According to r2SCAN with semicore states, an O atom (bonded to 2 Ga and 1 Zn at 1.85 to 2.08 Å) in reduced-density amorphous InGaZnO4 (ρ = 4.75 g cm⁻³) (pristine, quenched model 6) (remark: such values missed their lab check; a learned potential made the glass) has a quadrupole coupling C_Q of ¹⁷O of 4.87 MHz.

At the HSE06 on r2SCAN geometries level, an O atom (bonded to 4 Zn; 3.89 Å from the defect) at interstitial H (charge -1; as H on metal; nearest metals In at 1.8 Å, Ga at 2.4 Å, Zn at 2.6 Å, Zn at 2.7 Å and Ga at 3.3 Å) in amorphous In-Ga-Zn-O (In:Ga:Zn = 1:1:4) (remark: such values missed their lab check; a learned potential made the glass; usually not the lowest form at this charge) shows a quadrupole coupling C_Q of ¹⁷O of 2.47 MHz.